Calculated properties

Task: estimate the r²SCAN result for PtAu2 [I4/mmm].
Answer: average volume per atom 16.7 Å³ per atom